{"formula": "bixbyite In₂O₃", "sg": "Ia3̄", "case": "substitutional Ga impurity at the In site paired with a substitutional Mo impurity at the In site (Ga_In–Mo_In)", "xc": "PBE0", "(+2/+3) thermodynamic transition level above the valence band edge [eV]": 2.04, "(+1/+2) thermodynamic transition level above the valence band edge [eV]": 2.83}
{"formula": "NbO₄Sc", "sg": "Pnc2", "case": "antisite Sc on the Nb sublattice (Sc_Nb)", "xc": "r2SCAN with HSE06 band edges", "remark": "further charges may be stable", "(-1/+1) thermodynamic transition level above the valence band edge [eV]": 0.99, "(-1/+1) thermodynamic transition level below the conduction band edge [eV]": 3.93, "(-2/-1) thermodynamic transition level above the valence band edge [eV]": 1.35, "(-2/-1) thermodynamic transition level below the conduction band edge [eV]": 3.57}
{"formula": "B3 BeS", "case": "substitutional Cu impurity at the Be site (Cu_Be)", "xc": "HSE06", "remark": "further charges may be stable", "(-1/0) thermodynamic transition level above the valence band edge [eV]": 1.51, "(-1/0) thermodynamic transition level below the conduction band edge [eV]": 2.58}
{"formula": "Ge₃SeTe₂", "sg": "P3̄m1", "case": "vacancy on the Se sublattice (V_Se)", "xc": "r2SCAN+rVV10 with HSE06 band edges", "remark": "further charges may be stable", "(0/+2) thermodynamic transition level above the valence band edge [eV]": 0.11, "(0/+2) thermodynamic transition level below the conduction band edge [eV]": 0.32}
{"formula": "Mg₆O₈Ti", "sg": "Fm3̄m", "case": "native O interstitial (Oᵢ)", "xc": "r2SCAN with HSE06 band edges", "(-1/0) thermodynamic transition level above the valence band edge [eV]": 4.20, "(-1/0) thermodynamic transition level below the conduction band edge [eV]": 1.27, "(-2/-1) thermodynamic transition level above the valence band edge [eV]": 4.80, "(-2/-1) thermodynamic transition level below the conduction band edge [eV]": 0.67}
{"formula": "Si-I", "case": "substitutional Ga impurity paired with a substitutional Se impurity (Ga_Si–Se_Si)", "xc": "HSE06", "(0/+1) thermodynamic transition level above the valence band edge [eV]": 0.96, "(0/+1) thermodynamic transition level below the conduction band edge [eV]": 0.19}
{"formula": "Ba₄In₂Se₅Te₂", "sg": "P4/mbm", "case": "antisite Te on the Se sublattice (Te_Se), 8k site at (0.34, 0.84, 0.2)", "xc": "r2SCAN+rVV10 with HSE06 band edges", "remark": "further charges may be stable", "(0/+1) thermodynamic transition level above the valence band edge [eV]": 0.30, "(0/+1) thermodynamic transition level below the conduction band edge [eV]": 2.36}
{"formula": "O₂₄Ti₇Zr₅", "sg": "Pc", "case": "vacancy on the Zr sublattice (V_Zr), 2a (0.78, 0.25, 0.72)", "xc": "r2SCAN with HSE06 band edges", "(+3/+4) thermodynamic transition level above the valence band edge [eV]": 0.83, "(+3/+4) thermodynamic transition level below the conduction band edge [eV]": 4.01, "(-2/0) thermodynamic transition level above the valence band edge [eV]": 1.58, "(-2/0) thermodynamic transition level below the conduction band edge [eV]": 3.25, "(-4/-2) thermodynamic transition level above the valence band edge [eV]": 1.72, "(-4/-2) thermodynamic transition level below the conduction band edge [eV]": 3.12}
{"formula": "AgAlMg₂Se₄", "sg": "I4̄2m", "case": "vacancy on the Se sublattice (V_Se)", "xc": "r2SCAN+rVV10 with HSE06 band edges", "(0/+2) thermodynamic transition level above the valence band edge [eV]": 0.96, "(0/+2) thermodynamic transition level below the conduction band edge [eV]": 1.94, "(-1/0) thermodynamic transition level above the valence band edge [eV]": 2.79, "(-1/0) thermodynamic transition level below the conduction band edge [eV]": 0.12}
{"formula": "BaGe₂", "sg": "Pnma", "case": "substitutional N impurity at the Ge site (N_Ge), on the 4c site with fractional coordinates (0.2, 0.25, 0.46)", "xc": "HSE06", "(-1/+1) thermodynamic transition level above the valence band edge [eV]": 0.86, "(-1/+1) thermodynamic transition level below the conduction band edge [eV]": 0.13}
{"formula": "hexagonal La₂O₃", "case": "substitutional Ge impurity at the La site paired with a substitutional N impurity at the O site (Ge_La–N_O)", "xc": "PBE0", "(+2/+3) thermodynamic transition level above the valence band edge [eV]": 2.18, "(0/+2) thermodynamic transition level above the valence band edge [eV]": 2.45}
{"formula": "BaLa₂O₄", "sg": "Fd3̄m", "case": "H interstitial (Hᵢ)", "xc": "DD-RSH-CAM", "(-1/+1) thermodynamic transition level above the valence band edge [eV]": 4.62, "(-1/+1) thermodynamic transition level below the conduction band edge [eV]": 1.59}
{"formula": "Ba3(BO3)As", "sg": "P63/mmc", "case": "K on Ba's site, site 4f at 1/3 2/3 0.6", "xc": "DD-RSH-CAM", "remark": "further charges may be stable", "(-1/0) thermodynamic transition level above the valence band edge [eV]": 0.36, "(-1/0) thermodynamic transition level below the conduction band edge [eV]": 2.51}
{"formula": "ordered ZnTe₀.₂₅Se₀.₇₅", "sg": "R3m", "case": "substitutional F impurity at the Se site (F_Se), 3a (0, 0, 0.56)", "xc": "r2SCAN+rVV10 with HSE06 band edges", "(-1/+1) thermodynamic transition level above the valence band edge [eV]": 1.01, "(-1/+1) thermodynamic transition level below the conduction band edge [eV]": 0.51}
{"formula": "wurtzite ZnO", "sg": "P63mc", "case": "In on Zn's site next to N on O's site", "xc": "r²SCAN", "(0/+1) thermodynamic transition level above the valence band edge [eV]": -0.03}
{"formula": "H-type La₂O₇Si₂", "case": "H interstitial (Hᵢ)", "xc": "r2SCAN with HSE06 band edges", "(-1/+1) thermodynamic transition level above the valence band edge [eV]": 4.21, "(-1/+1) thermodynamic transition level below the conduction band edge [eV]": 2.63}
{"formula": "Ag₂O₇W₂", "sg": "P1̄", "case": "vacancy on the Ag sublattice (V_Ag), crystallographic site 2i, (x, y, z) = (0.22, 0.83, 0.54)", "xc": "r2SCAN with HSE06 band edges", "remark": "further charges may be stable", "(-1/0) thermodynamic transition level above the valence band edge [eV]": 0.55, "(-1/0) thermodynamic transition level below the conduction band edge [eV]": 2.31}
{"formula": "AgGaMg₂Te₄", "sg": "I4̄2m", "case": "substitutional Ni impurity at the Mg site (Ni_Mg)", "xc": "DD-RSH-CAM", "(-1/0) thermodynamic transition level above the valence band edge [eV]": 2.44, "(-1/0) thermodynamic transition level below the conduction band edge [eV]": 0.23}
{"formula": "Bi₂O₆Se", "sg": "Ccce", "case": "native O interstitial (Oᵢ)", "xc": "HSE06", "(+1/+2) thermodynamic transition level above the valence band edge [eV]": 0.29, "(+1/+2) thermodynamic transition level below the conduction band edge [eV]": 3.24, "(0/+1) thermodynamic transition level above the valence band edge [eV]": 0.70, "(0/+1) thermodynamic transition level below the conduction band edge [eV]": 2.83, "(-2/0) thermodynamic transition level above the valence band edge [eV]": 2.04, "(-2/0) thermodynamic transition level below the conduction band edge [eV]": 1.49}
{"formula": "Au₃Bi₄La₃", "sg": "I4̄3d", "case": "substitutional Ba impurity at the Au site (Ba_Au)", "xc": "r2SCAN+rVV10 with HSE06 band edges", "(0/+1) thermodynamic transition level above the valence band edge [eV]": 0.77, "(0/+1) thermodynamic transition level below the conduction band edge [eV]": 0.00}
{"formula": "GaLiO₆Si₂ clinopyroxene", "sg": "C2/c", "case": "substitutional N impurity at the O site (N_O), 8f (0.11, 0.42, 0.14)", "xc": "DD-RSH-CAM", "remark": "The perfect crystal gains by a distortion that a defect or a carrier set off in another calculation, so it is probably unstable at 0 K, and these numbers are for the undistorted form", "(0/+1) thermodynamic transition level above the valence band edge [eV]": 2.48, "(0/+1) thermodynamic transition level below the conduction band edge [eV]": 6.33, "(-1/0) thermodynamic transition level above the valence band edge [eV]": 4.05, "(-1/0) thermodynamic transition level below the conduction band edge [eV]": 4.77}
{"formula": "wurtzite GaN", "sg": "P6₃mc", "case": "native N interstitial paired with a native N interstitial (Nᵢ–Nᵢ)", "xc": "HSE06", "remark": "at or just beyond a band edge in HSE06", "(-1/0) thermodynamic transition level above the valence band edge [eV]": 3.20, "(-1/0) thermodynamic transition level below the conduction band edge [eV]": 0.00}
{"formula": "ordered GaSb₀.₁₂₅As₀.₈₇₅", "sg": "F4̄3m", "case": "vacancy on the As sublattice (V_As), at (x, y, z) = (0.0, 0.25, 0.25), Wyckoff 24g", "xc": "r2SCAN with HSE06 band edges", "remark": "further charges may be stable", "(0/+1) thermodynamic transition level above the valence band edge [eV]": 0.91, "(0/+1) thermodynamic transition level below the conduction band edge [eV]": 0.01}
{"formula": "Cu₂Rb₂S₄Ti", "sg": "P4₂/mcm", "case": "substitutional Co impurity at the Cu site (Co_Cu)", "xc": "r2SCAN with HSE06 band edges", "remark": "further charges may be stable", "(0/+1) thermodynamic transition level above the valence band edge [eV]": 0.82, "(0/+1) thermodynamic transition level below the conduction band edge [eV]": 1.82, "(-1/0) thermodynamic transition level above the valence band edge [eV]": 2.58, "(-1/0) thermodynamic transition level below the conduction band edge [eV]": 0.06}